Calculated properties

AuBaCaSi<sub>3</sub> [Fmmm] by DFT (r2SCAN) → density of states at the Fermi energy including spin-orbit interaction 0.19 per eV per atom